Simulation summary

## delafossite copper scandium oxide (R3̄m, #166), (011̄5) surface, half a plane of Cu termination above ScO₂, from the bulk band edges
HSE results
E_vac − E_CBM: 1.56 eV

## AlH₂P₃O₁₀·2H₂O (P2/c, #13), (100) surface, H termination above half a plane of O, H, H, half a plane of O and P, from the bulk band edges
r²SCAN+rVV10 results
E_vac − E_CBM: 0.53 eV

## CaSn(AsO₄)₂ (C2/m, #12), (112̄) surface, O termination above O, from the bulk band edges
r²SCAN results
E_vac − E_CBM: 4.69 eV

## C₆H₂Cl₃OTl (C2/c, #15), (201̄) surface, Cl termination above TlHOCl, from the bulk band edges
r²SCAN+rVV10 results
E_vac − E_CBM: 2.35 eV

## HZO (HfZrO₄) (I4₁md, #109), (211) surface, O termination above Zr, O, O and Zr, from the bulk band edges
HSE results
E_vac − E_CBM: 2.10 eV

## K₂TeOF₄ (Cmcm, #63), (001) surface, 2 F termination above K₂TeO, from the bulk band edges
r²SCAN results
E_vac − E_CBM: 1.74 eV

## Ba₂Ag₂CoO₂Se₂ (I4/mmm, #139), (103) surface, half a plane of OSe₂ termination above BaAg, from the bulk band edges
r²SCAN results
E_vac − E_CBM: 3.51 eV

## PbSnTe₂ (R3m, #160), (101̄4) surface, Pb termination above Te, from the bulk band edges
r²SCAN+rVV10 results
E_vac − E_CBM: 4.10 eV

## ferric titanate (Fe₂TiO₅) (C2/c, #15), (112̄) surface, O termination above O, from the bulk band edges
HSE results
E_vac − E_CBM: 4.66 eV

## Al2AsP (I-42d), (001) surface, ending in half a plane of Al over AsP, from the bulk band edges
HSE results
E_vac − E_CBM: 3.70 eV

## In4As3P (Pmm2), (100) surface, ending in In2AsP over In2As2, from the bulk band edges
r²SCAN+rVV10 results
E_vac − E_CBM: 4.80 eV

## Ba₄TiP₄ (P4̄3n, #218), (110) surface, Ba (out of BaP) termination above P, Ba, Ba₂TiP₂, P, Ba, P, BaP, TiP, Ba, BaP and BaP, from the bulk band edges
HSE results
E_vac − E_CBM: 1.04 eV